First-principles data

Within r2SCAN+rVV10, wurtzite ZnO with Na on 8.33% of the cation sites and Ga on 8.33% of the cation sites (stress-free, one quasi-random Zn40Na4Ga4O48 cell) is found to have an effective coordination number of zinc of 3.9, an average bond length of Zn of 1.963 Å, an effective coordination number of sodium of 4.0, an average bond length of Na of 2.189 Å, an effective coordination number of gallium of 4.0 and an average bond length of Ga of 1.871 Å. NaCl-type ZnO with Be substituting 16.7% of the cations (unstressed, disorder represented by a single Zn40Be8O48 quasirandom cell) was studied in r2SCAN+rVV10, where its effective coordination number of zinc equals 5.6, its average bond length of Zn equals 2.105 Å, its effective coordination number of beryllium equals 3.4, its average bond length of Be equals 1.627 Å, its effective coordination number of oxygen equals 4.0 and its average bond length of O equals 1.926 Å. Within r2SCAN+rVV10, wurtzite-structure ZnO with 8.33% of its cation sites occupied by Ca ((0001)-oriented film at +3% biaxial strain, single Zn44Ca4O48 special quasirandom structure) is found to have an effective coordination number of zinc of 4.0, an average bond length of Zn of 1.991 Å, an effective coordination number of calcium of 4.3, an average bond length of Ca of 2.242 Å, an effective coordination number of oxygen of 3.9 and an average bond length of O of 2.000 Å. Within r2SCAN+rVV10, non-polar orthorhombic (Pbcn) HfO2 with Zn on 9.38% of the cation sites and compensating vacancies on 4.69% of the O sites (stress-free, one quasi-random Hf29Zn3O61 cell) is found to have an effective coordination number of zinc of 4.7, an average bond length of Zn of 2.040 Å, an effective coordination number of hafnium of 5.6, an average bond length of Hf of 2.068 Å, an effective coordination number of oxygen of 2.9 and an average bond length of O of 2.068 Å. the flat-layered hexagonal phase of ZnO, with out-of-plane buckling not allowed (εxx = εyy = +3% referred to the wurtzite phase's (0001) plane) was studied in r2SCAN+rVV10, where its effective coordination number of zinc equals 3.7, its average bond length of Zn equals 1.957 Å, its effective coordination number of oxygen equals 3.7 and its average bond length of O equals 1.957 Å. Within r2SCAN+rVV10, an anatase cell of 8 TiO2 units with zinc replacing 1 of the titanium atoms and 2 H in the interstices (space group P1, fully optimized lattice, most stable atomic arrangement found) (remark: not checked against measurements) is found to have a Zn effective coordination number of 6, a largest deviation of Zn from its ideal lattice site of 0.04 Å, a largest deviation of O from its ideal lattice site of 0.59 Å, an average H bond length of 0.989 Å, a length of the shortest bond to any hydrogen atom of 0.989 Å and a H effective coordination number of 1. rocksalt-structured ZnO with 4.17% of its cation sites taken by Li and 4.17% by Ga (unstressed, disorder represented by a single Zn44Li2Ga2O48 quasirandom cell) was studied in r2SCAN+rVV10, where its effective coordination number of zinc equals 5.9, its average bond length of Zn equals 2.122 Å, its effective coordination number of gallium equals 6.0, its average bond length of Ga equals 2.011 Å, its effective coordination number of lithium equals 5.9 and its average bond length of Li equals 2.170 Å.